Calculated properties

Within PBEsol ΔSCF on r²SCAN+rVV10 geometries, a surface Ir atom (bonded to 9 Ir, and to C and Co of the adsorbate; 0.1 Å above the adsorbate-free surface's top heavy atom) beside intact adsorbed CoCp2 on uncovered (111) face of iridium (0.98 nm⁻² coverage) (remark: its lab check passed, but had no case like this; partly dissociated, with a bond stretched by over 18%; may be in another magnetic state) is found to have an Ir 4f7/2 core-level binding energy relative to E_F (calibrated against one experimental peak) of 60.46 eV and a ΔE_B(Ir 4f7/2) relative to the substrate line of -0.34 eV.